PBEsol gives monoclinic (P21/c) HfO2 with Sc on 6.25% of the cation sites and compensating vacancies on 1.56% of the O sites (clamped to the polar phase's (111) plane at +3% biaxial strain, in its own lowest orientation, one quasi-random Hf30Sc2O63 cell) (remark: not checked against measurements) an energy referenced to the polar Pca21 film of -55.3 meV per formula unit.